DFT results

bare TiN(100), surface Ti atom (bonded to 5 N, and to C of the adsorbate; 0.1 Å above the adsorbate-free surface's top heavy atom) beside the adsorbed product of the step AlEt3 → AlEt2* + Et*, coverage 0.86 per nm²; r2SCAN on r2SCAN+rVV10 geometries (remark: the product may have lower forms); Bader charge on Ti in the ground state 1.92 e; Bader charge of Ti with the core hole (hole charge included) 1.54 e